{"formula": "Zn4PS2Cl", "sg": "I4/mmm", "xc": "OFR2", "remark": "doubtful: it includes the strain energy of another functional's geometry", "energy of formation [eV/atom]": -0.48}
{"formula": "Y4Ir2Pd", "sg": "R-3m", "xc": "r2SCAN", "energy of formation [eV/atom]": -0.90}
{"formula": "AuPd5V2", "sg": "I4/mmm", "xc": "r2SCAN", "remark": "not the ground state", "energy of formation [eV/atom]": -0.26}
{"formula": "Sr3NiAu", "sg": "C2/m", "xc": "r2SCAN", "energy of formation [eV/atom]": -0.31}
{"formula": "Rb2IBrF2", "sg": "Cmcm", "xc": "r2SCAN-L", "remark": "doubtful: it includes the strain energy of another functional's geometry", "energy of formation [eV/atom]": -1.95}
{"formula": "Ga3SiCPN2", "sg": "Pm", "xc": "RPA@r2SCAN", "energy of formation [eV/atom]": -0.32}
{"formula": "TiZrSn2S4Se4", "sg": "P-1", "xc": "r2SCAN+D3(BJ)", "energy of formation [eV/atom]": -0.96}
{"formula": "Zr2RuPd", "sg": "P4/mmm", "xc": "r2SCAN", "energy of formation [eV/atom]": -0.65}
{"formula": "Hg2CdSSe2", "sg": "Cmc2_1", "xc": "r2SCAN", "energy of formation [eV/atom]": -0.44}
{"formula": "NiPdK2H6", "sg": "P-3m1", "xc": "r2SCAN", "energy of formation [eV/atom]": -0.25}
{"formula": "Pd3NiZrHf2As4", "sg": "Cm", "xc": "HSE06", "energy of formation [eV/atom]": -0.88}
{"formula": "RuCo4Cu4", "sg": "I4/mmm", "xc": "HSE06", "remark": "doubtful: it includes the strain energy of another functional's geometry", "energy of formation [eV/atom]": 0.07}
{"formula": "Zn3CuSr", "sg": "Cmcm", "xc": "PET-OMat-S (machine-learned potential)", "energy of formation [eV/atom]": -0.19}
{"formula": "GaIn5N4Sb2", "sg": "Cm", "xc": "HSE06", "energy of formation [eV/atom]": 0.17}
{"formula": "ZrYGe", "sg": "I4/mmm", "xc": "r2SCAN+SOC", "energy of formation [eV/atom]": -0.80}
{"formula": "Sn4In2NiSc2", "sg": "Cmmm", "xc": "r2SCAN", "energy of formation [eV/atom]": -0.38}